DFT results

With HSE06 on r²SCAN geometries, we obtain for an In atom (bonded to 6 O; 3.48 Å from the defect) at an O vacancy holding one H (charge +1; as H on metal; the missing O was bonded to 2 In and 1 Ga; nearest metals In at 2.0 Å, Ga at 2.0 Å, In at 2.1 Å, Ga at 3.0 Å and In at 3.5 Å) in a-InGaZnO4 (low density, 5.24 g/cc) (remark: such values missed their lab check, which had only other elements; a learned potential made the glass) a quadrupole coupling C_Q of ¹¹⁵In of 166 MHz.